Computed values

With r2SCAN, we obtain for a freestanding 0.71-nm-thick (111)-oriented thin film of ScAl$_3$ (Pm$\bar{3}$m) (3 atomic layers, with 3.5 N atoms/nm² adsorbed in an ordered layer on the top face) a density of states at the Fermi level (per atom of the conductor) of 0.560 states/(eV atom). Calculations on a freestanding 1.07-nm-thick (001)-oriented thin film of TiSi$_2$ (Fddd) (with a the shortest axis and c the longest, 5 atomic layers, with 5.1 H atoms/nm² adsorbed in an ordered layer on the top face) with r2SCAN yield a density of states at the Fermi level (per atom of the conductor) of 0.394 states/(eV atom). Calculations on a freestanding 3.11-nm-thick (111)-oriented thin film of Ir (Fm$\bar{3}$m) (14 atomic layers) with RPBE on rescaled r2SCAN geometries yield a density of states at the Fermi level of 1.08 states/(eV atom).